Rb3AuPb4 [Pmmn], temperature: 300, doping: 20
functional: r2SCAN
complexity factor with 10²⁰ electrons per cm³ at 300 K: 2.4
ratio of the best axis's peak power factor with electrons at 300 K to the worst axis's at that doping: 7.0
complexity factor with 10²⁰ holes per cm³ at 300 K: 2.7
ratio of the best axis's peak power factor with holes at 300 K to the worst axis's at that doping: 68.5